Calculations on diffusion of interstitial palladium in hexagonal TaN (No. 189) with DFT-r2SCAN (remark: not checked against measurements; may not be converged with the cell's size) yield a transition-state solution energy of Pd, highest saddle, vs. elemental bulk Pd of 11.02 eV.